First-principles data

[PET-OMat-S (machine-learned potential)] Pt4Cu3Al3 [P3m1], V_Pt^{×} (next to 5 Al, 3 Cu and 3 Pt), vs. pure elements, 30 atoms/cell: defect formation energy = 2.1 eV